Computed values

clean TiN (100) facet, reaction Ru(chd)(CO)3 → C9H7O3Ru* + H* (by C-H scission, on the surface's metal atoms; Ru(chd)(CO)3 = tricarbonyl(1,3-cyclohexadiene)ruthenium) at a full inhibitor layer of aniline (bound by aniline → C6H6N* + ½ H2; 4.5 per nm²), 1.78 nm² cell, gas at 10 Pa / transition-state theory on optB88-vdW//r²SCAN+rVV10 (remark: not checked against measurements; from a constrained structure, not a true saddle; the final products' energy is unknown; with estimated vibrations) / common logarithm of the net per-site reaction rate in s⁻¹ at 150 °C, competition from other reactions ignored: -52.4 / common logarithm of the net per-site reaction rate in s⁻¹ at 250 °C, competition from other reactions ignored: -42.7 / common logarithm of the net per-site reaction rate in s⁻¹ at 350 °C, competition from other reactions ignored: -36.2
amorphous HfO$_{2}$ with 6.7×10¹⁴ OH/cm², reaction [C2H2N3]* + HfCp(NMe2)3 → NMe2* + [C2H2N3]Hf(C5H5)(NMe2)2* (HfCp(NMe2)3 = (cyclopentadienyl)tris(dimethylamido)hafnium) at a full inhibitor layer of 1,2,4-triazole (bound by triazole + OH* → C2H2N3* + H2O; 4.2 per nm²), 1.19 nm² cell / r²SCAN+rVV10 (remark: an unconfirmed saddle; one patch of a glass that a learned potential made) / shortest of 4 reacting Hf–N distances in the TS geometry: 2.38 angstrom / d(Hf–N)_TS, longest of 4 reacting pairs: 4.11 angstrom
methylated amorphous SiO$_{2}$ with 2.8 Si-CH$_{3}$/nm² and 1.4 OH/nm² (model of SiOCH), reaction O-[C3H9Si]* + Mn(iPr-amd)2 → O-Mn(iPr-amd)* + [C3H9Si]iPr-amd (Mn(iPr-amd)2 = bis(N,N'-diisopropylacetamidinato)manganese) at a full inhibitor layer of (dimethylamino)trimethylsilane (bound by SiMe3(NMe2) + H* → SiC3H9* + C2H7N; 0.7 per nm²), 1.45 nm² cell / r²SCAN+rVV10 (remark: one patch of a glass that a learned potential made; the slab may have a lower form) / interatomic distance between the reacting silicon and nitrogen atoms at the transition state: 2.26 angstrom / interatomic distance between the reacting manganese and oxygen atoms at the transition state: 3.19 angstrom / interatomic distance between the reacting silicon and oxygen atoms at the transition state: 1.77 angstrom / d$_{short}$(Mn-N) of the reacting pairs at the TS: 2.09 angstrom / TS Mn···N distance, longer reacting contact: 2.27 angstrom